Compound  Space group  System  Theory  Remark  Result
WC  P-6m2  Cl migration by the interstitial mechanism, at rest Cl takes a site of C and pushes that atom out, in the fastest direction, nearly isotropic  r2SCAN + harmonic transition-state theory  not checked against measurements; the small cell strains the interstitial, raising its energy; the small cell strains the saddle, raising its energy; a lower path may have been missed; most of the impurity would be trapped at vacancies, so a measured diffusivity would be lower  log10 of the diffusivity in m²/s (100 °C) -72.8; log10 of the diffusivity in m²/s (400 °C) -43.3; log10 of the diffusivity in m²/s (800 °C) -29.7; activation energy of diffusion (Arrhenius slope at 400 °C) 4.90 eV; log10 of the diffusion prefactor D0 in m²/s (400 °C) -6.7
SiH3SiH2SiH2 adsorbed on Ru/Si-terminated CsCl-type RuSi(110) precovered with 2.1 tmm per nm²  -  0.97 nm² cell, tmm: trimethylenemethane  rev-vdW-DF2  this method missed its lab check on clean surfaces; the surface itself rearranges; an adsorbate has partly split  formation energy (against SiH4(g) and H2(g)) -3.35 eV; change in adsorption energy from the clean surface (positive if weaker) -0.02 eV